Computed values

Li1 Pt7 [Fm-3m], under uniaxial strain of +1.6% in the [110] direction
functional: PBEsol
density of states within about 0.2 eV of the Fermi level: 1.132 states/eV per atom